{"formula": "Sc2W3O12", "sg": "Pbcn", "xc": "DFT-r2SCAN", "net spin moment [μB per atom]": 0.00}
{"formula": "Au6 Ge1 In5 Se12", "sg": "#1", "xc": "DFT-r2SCAN", "net spin moment [μB per atom]": 0.00}
{"formula": "Ca4 Mg1 Te5", "sg": "#166", "xc": "r2SCAN+rVV10", "net spin moment [μB per atom]": 0.00}
{"formula": "B1 C4 N1 Ni9", "sg": "#156", "xc": "DFT-r2SCAN", "remark": "the magnetic order is undecided", "net spin moment [μB per atom]": 0.45}
{"formula": "NaBC", "sg": "P-6m2", "xc": "DFT-r2SCAN", "net spin moment [μB per atom]": 0.00}
{"formula": "S6 Ta3 Ti1", "sg": "#193", "xc": "r2SCAN+rVV10", "remark": "the magnetic order is undecided", "net spin moment [μB per atom]": 0.10}
{"formula": "tetragonal perovskite RbCdF3", "xc": "DFT-r2SCAN", "net spin moment [μB per atom]": 0.00}
{"formula": "In4 Pt2 Zr5", "sg": "#58", "xc": "DFT-r2SCAN", "net spin moment [μB per atom]": 0.00}
{"formula": "Fe1 O48 P1 Si22", "sg": "#1", "xc": "PBE0", "remark": "the magnetic order is undecided", "net spin moment [μB per atom]": 0.07}
{"formula": "Ga2 Ge3 La10 Mg5 O29", "sg": "#1", "xc": "r2SCAN+U", "net spin moment [μB per atom]": 0.00}
{"formula": "Ba2 Na1 Nb5 O15", "sg": "#100", "xc": "DFT-HSE06", "net spin moment [μB per atom]": 0.00}
{"formula": "ordered In0.5Al0.5Cl2", "sg": "#19", "xc": "DFT-r2SCAN", "net spin moment [μB per atom]": 0.00}
{"formula": "Bi1 Si15 Ti48", "sg": "#187", "xc": "DFT-r2SCAN", "net spin moment [μB per atom]": 0.00}
{"formula": "Al1 Cu1 P4 Si2", "sg": "#82", "xc": "DFT-r2SCAN", "net spin moment [μB per atom]": 0.00}
{"formula": "Hg6Ga2Se9", "sg": "P-4n2", "xc": "DFT-HSE06", "net spin moment [μB per atom]": 0.00}
{"formula": "Cr2 Ni1 O4", "sg": "#74", "xc": "r2SCAN+U", "remark": "the magnetic order is undecided", "net spin moment [μB per atom]": 0.00, "experiment": "Cr2 Ni1 O4 (spinel, Fd-3m): saturation moment per atom 0.0471 μB (4 K)"}